Calculated properties

When rhombohedral Co5 Nb1 O8 in #166 is calculated with PBE+U, the enthalpy of formation is -1.73 eV/atom.

We ran LDA on monoclinic Mo1 S2 Te6 W3 in #6 (remark: doubtful: it includes the strain energy of another functional's geometry) and found that its enthalpy of formation is -0.35 eV/atom.

We ran GGA-PBE on orthorhombic As1 Ga4 P2 Sb1 in #25 (remark: doubtful: the gap is so narrow that the bands may be inverted) and found that its hole conductivity effective mass (directional harmonic mean) is 0.066 m0.

We ran PBE+D3(BJ) on NbW2MoS8 in Pmm2 (-2% biaxial strain in the (010) plane) and found that its strain energy is 12.71 meV/atom and its mean in-plane stress (negative in compression) is -5.937 GPa.

We ran GGA-PBE on HfVN2 in P4/mmm (remark: not the ground state; without LO-TO splitting) and found that its ω_max(Γ) is 541 cm⁻¹.

When trigonal In3 P2 Sb1 in #156 is calculated with PBE+D4, the lowest zone-center optical phonon frequency (negative if imaginary) is 32.19 cm⁻¹.

When hexagonal Li1 Na5 Se6 in #189 (under 4.5 GPa pressure) is calculated with LDA, the mean atomic volume is 20.8 Å^3/atom.

We ran r²SCAN on hexagonal Mo1 N2 Zr1 in #194 and found that its mean atomic volume is 11.0 Å^3/atom.

When rhombohedral N2 Ti1 Zr1 in #166 ((0001) biaxial strain, ε = -1%) is calculated with LDA, the mean atomic volume is 10.3 Å^3/atom.

We ran SCAN on monoclinic Hf1 N4 Ti1 Zr2 in #12 (remark: doubtful: it includes the strain energy of another functional's geometry) and found that its enthalpy of formation is -1.97 eV/atom.

When shandite-type Ni₃Tl₂S₂ ((101̄0) biaxial strain, ε = +1.5%) is calculated with PET-OMAD-S (machine-learned potential), the strain energy is 2.231 meV/atom and the mean in-plane stress (negative in compression) is 1.375 GPa.

We ran r2SCAN+D4 on monoclinic In4 S3 Se3 in #10 ((001) biaxial strain, ε = +1.5%) and found that its calculated VBM–CBM gap is 0.45 eV.